r²SCAN predicts that the Ge–Si complex (GeAl–SiAl) in sapphire (aluminum oxide) (q = 0) (remark: such values missed their lab check, which had only other elements) has an initial-state Al 2p binding-energy shift from the perfect crystal (mean over 2 atoms 2.8 Å from the defect's centre) of 0.04 eV and an initial-state Al 2p binding-energy shift from the perfect crystal (mean over 3 atoms 3.0 Å from the defect's centre) of -0.02 eV.
r²SCAN predicts that substitutional Ge on the Al site (GeAl) in aluminum nitride (AlN) (q = +1) (remark: such values missed their lab check, which had only other elements) has an initial-state Al 2p binding-energy shift from the perfect crystal (mean over 11 atoms 3.1 Å from the defect's centre) of 0.56 eV.